ZnSb2O4 in P42/mbc by TASK → theoretical energy band gap 3.81 eV
LiAlGe6 in P-1 by r2SCAN+rVV10 → net magnetic moment μ 0.00 μB/atom